PBEsol on HSE06 geometries run on HfZrO₄ (HZO) (space group Pc), W_{Hf}-Sr_{Hf} complex, polar orthorhombic phase, Hf and Zr in alternate (001) planes, charge +1, spin 1/2, about C1 symmetry, nucleus: Zr with 7 O at 2.02 to 2.33 Å, 2.1 Å from the atom with the most spin (remark: this charge is never the stable one) finished: ⁹¹Zr nuclear quadrupole coupling constant (NQCC) = -17.7 MHz, Voronoi atomic spin population ρ = -0.009 electrons
DD-PBE0 on HSE06 geometries run on monoclinic ZrO2 (space group P21/c), F on O's site next to Y on Zr's site, charge +1, spin 1/2, on the O site with 3 Zr at a mean 2.09 Å, about C1 symmetry, nucleus: Zr with 7 O at 2.05 to 2.28 Å, 2.18 Å from the atom with the most spin finished: ⁹¹Zr nuclear quadrupole coupling constant (NQCC) = 19.8 MHz, Voronoi atomic spin population ρ = -0.014 electrons
r²SCAN on HSE06 geometries run on AlN (aluminum nitride), Zr_{Al}-Zr_{Al} complex, charge -1, spin 1/2, about Cs symmetry, nucleus: Zr with 5 N at 2.10 to 2.79 Å, part of the defect, 2.79 Å from the atom with the most spin (remark: not checked against measurements) finished: ⁹¹Zr nuclear quadrupole coupling constant (NQCC) = -28.0 MHz
r²SCAN on HSE06 geometries run on ferroelectric orthorhombic hafnium dioxide, Zr_{Hf}-Si_{Hf} complex, charge +1, spin 1/2, about C1 symmetry, nucleus: Zr with 7 O at 2.00 to 2.71 Å, part of the defect, 2.71 Å from the atom with the most spin (remark: the electron may be partly the host's own) finished: ⁹¹Zr nuclear quadrupole coupling constant (NQCC) = -48.8 MHz, Voronoi atomic spin population ρ = -0.003 electrons
DD-PBE0 on HSE06 geometries run on cubic Y2O3 (space group Ia-3), Zr on Y's site, charge 0, spin 1/2, on the Y site with 6 O at a mean 2.28 Å, about C3 symmetry, nucleus: Zr with 6 O at 2.17 to 2.25 Å, part of the defect and with the most spin (remark: not checked against measurements) finished: ⁹¹Zr nuclear quadrupole coupling constant (NQCC) = -28.7 MHz
HSE06 run on low quartz (silicon dioxide), Oᵢ-Zr_{Si} complex, charge -1, spin 1/2, about C1 symmetry, nucleus: Zr with 5 O at 1.95 to 2.06 Å, part of the defect, 2.06 Å from the atom with the most spin finished: ⁹¹Zr nuclear quadrupole coupling constant (NQCC) = -36.6 MHz, quadrupole asymmetry parameter = 0.43, Voronoi atomic spin population ρ = -0.022 electrons, site-projected net spin of s character (PAW sphere) = -0.004 electrons, p-projected spin magnetization within the atom's PAW sphere = -0.001 electrons, atomic d spin population ρd (PAW sphere) = -0.016 electrons
HSE06 run on GaAs (gallium(III) arsenide), Zr_{Ga}, charge 0, spin 1/2, about D2 symmetry, nucleus: Zr with 4 As at 2.61 Å, part of the defect and with the most spin (remark: not checked against measurements) finished: ⁹¹Zr nuclear quadrupole coupling constant (NQCC) = -29.3 MHz, quadrupole asymmetry parameter = 0.24
r²SCAN on HSE06 geometries run on ZrSiO₄ (zirconium orthosilicate) (space group I4₁/amd), Va_{O}-La_{Zr} complex, charge +2, spin 1/2, about C1 symmetry, nucleus: Zr with 8 O at 2.05 to 2.31 Å, 2.12 Å from the atom with the most spin (remark: the defect's images may have set the spin's place) finished: ⁹¹Zr nuclear quadrupole coupling constant (NQCC) = -23.1 MHz, Voronoi atomic spin population ρ = -0.012 electrons